First-principles data

Within r2SCAN with HSE06 band edges, the H_i defect in monoclinic Ag2BaF6Pd in C2/m, #12 (under the most favorable growth conditions for the defect) is found to have a formation energy for EF in the middle of the band gap of 0.97 eV.